{"compound": "anorpiment (As2S3)", "space_group": "P-1", "system": "antimony on the arsenic site (site 1 of 4), 1 in 16", "method": "r2SCAN+D3(BJ)", "substitution energy [eV]": -0.28}
{"compound": "orthorhombic TiCoSn", "space_group": "Pnma", "system": "lead on the tin site, 1 in 8", "method": "DFT (PBEsol)", "substitution energy [eV]": 0.90}
{"compound": "tetragonal Ti2V2GeSi", "space_group": "P4mm", "system": "tungsten on the vanadium site, 1 in 8", "method": "r2SCAN meta-GGA", "substitution energy [eV]": 0.57}
{"compound": "monoclinic In2Ga2Al3N7", "space_group": "Cm", "system": "boron on the aluminum site (site 3 of 3), 1 in 6", "method": "HSE06 hybrid DFT", "remark": "doubtful: it includes the strain energy of another functional's geometry", "substitution energy [eV]": 2.76}
{"compound": "C11b Cr2Al", "space_group": "I4/mmm", "system": "hafnium on the chromium site, 1 in 18", "method": "DFT (PBEsol)", "substitution energy [eV]": 1.30}
{"compound": "YInO3", "space_group": "P63cm", "system": "La substituting for Y (site 2 of 2), 1 in 6", "method": "MACE-MPA-0 (machine-learned potential)", "substitution energy [eV]": 0.20}
{"compound": "monoclinic NbTe4", "space_group": "C2/c", "system": "germanium on the niobium site, 1 in 6", "method": "r2SCAN meta-GGA", "remark": "doubtful", "substitution energy [eV]": 2.91}
{"compound": "tetragonal Mg4Sc5Au", "space_group": "P4/mmm", "system": "aluminum on the magnesium site (8-fold site), 1 in 16", "method": "DFT (PBEsol)", "substitution energy [eV]": -1.04}